rVV10 gives ordered Hf$_{0.25}$Zr$_{0.75}$O$_2$ [No. 121] (at 6 GPa) a conduction-band effective mass of 0.80 m0.